DFT results

compound & symmetry & case & method & remark & result \\
\hline
Zn atom dissolved interstitially in amorphous Zn2SiO4 & - & charge 0 e, most stable site in each amorphous cell, cell-averaged & PBEsol on r²SCAN geometries & not checked against measurements; a learned potential made the glass; charge or spin leaves the guest in some cells & E_sol (ref. bulk Zn) 0.33 eV; solution energy relative to a free Zn atom -1.25 eV \\
PtAl2 & Fm-3m & Os at the Pt position (Os_Pt), chemical-potential range limited by precipitation of the pure elements or by vacancies forming spontaneously, without other compounds as competing phases & DFT-r2SCAN & not checked against measurements & heat of solution of bulk osmium at the Pt-rich limit 2.26 eV; heat of solution of bulk osmium at the Al-rich limit -0.64 eV \\
ScAl & Pm-3m & sulfur trapped by the scandium vacancy, S coordination: 7 Sc + 3 Al, one Al shifted from Al site to Sc site, includes vacancy creation, S source: H2S (H2 evolved), reference for removed Sc: pure element & r²SCAN+rVV10 on rescaled r²SCAN geometries & not checked against measurements & solution energy without ZPE correction 0.34 eV; E_sol incl. r2SCAN ZPE 0.24 eV \\
RuSi & Pm-3m & Sc at the Si position (Sc_Si), chemical-potential range limited by precipitation of the pure elements or by vacancies forming spontaneously, without other compounds as competing phases & optB86b-vdW on r²SCAN geometries & not checked against measurements & heat of solution of bulk scandium at the Ru-rich limit -1.63 eV; heat of solution of bulk scandium at the Si-rich limit -1.02 eV \\
La atom dissolved interstitially in amorphous HfSiO4 & - & q = +1 e, Fermi level in mid-gap, arithmetic mean over the global-minimum sites of the cells & HSE06 on r²SCAN geometries & not checked against measurements; a learned potential made the glass; charge or spin leaves the guest in some cells & solution energy relative to a free La atom -7.06 eV \\
Ir atom dissolved interstitially in amorphous Sc2O3 & - & charge 0 e, most stable site in each amorphous cell, cell-averaged & HSE06 on r²SCAN geometries & not checked against measurements; a learned potential made the glass & solution energy relative to a free Ir atom -2.90 eV \\
MoN & Pnma & Br interstitial defect (Br_i), minimum-energy configuration, Br uptake from Br2 gas & PBEsol on rescaled r²SCAN geometries & not checked against measurements; the defect's cell may have distorted, which slightly raises its energy; the small cell strains the interstitial, raising its energy & solution energy without ZPE correction 7.94 eV; E_sol incl. r2SCAN ZPE 7.98 eV \\
WN & Pm-3m & S interstitial defect (S_i), energetically most favorable site, S dislodges N and takes its place, 4 W and 8 N around S, host N moved off regular sites, for H2S decomposing to dissolved S and free H2 & PBEsol on rescaled r²SCAN geometries & not checked against measurements; the lowest interstitial has a host atom off its site, which may take a high barrier to reach; in the undisturbed crystal it would dissolve less, bind to vacancies more strongly and perhaps move faster & solution energy without ZPE correction 2.99 eV; E_sol incl. r2SCAN ZPE 2.93 eV \\
MoSi2 & I4/mmm & Ir interstitial defect (Ir_i) & RPBE on r²SCAN geometries & not checked against measurements; may not be converged with the cell's size & solution energy of Ir relative to bulk Ir 4.04 eV \\
amorphous-phase InGaZnO4 & - & one N2 molecule, site of lowest insertion energy in one supercell, nearest atom of the unperturbed glass 1.25 Å from its center, tightest contact N–In 2.45 Å & r²SCAN on r²SCAN+rVV10 geometries & not checked against measurements; a learned potential made the glass; bonds of the glass change & E_sol (vs. free gas, < 0 if bound) 1.48 eV \\
TaN & P-6m2 & Sb at the N position (Sb_N), chemical-potential range limited by precipitation of the pure elements or by vacancies forming spontaneously, without other compounds as competing phases & RPBE on r²SCAN geometries & not checked against measurements & heat of solution of bulk antimony at the Ta-rich limit 8.28 eV; heat of solution of bulk antimony at the N-rich limit 10.17 eV \\
ZrC & Fm-3m & Sn at the C position (Sn_C) & optB86b-vdW on r²SCAN geometries & not checked against measurements & defect formation energy of dissolved Sn, carbon chemical potential from diamond, Sn from its bulk 5.64 eV \\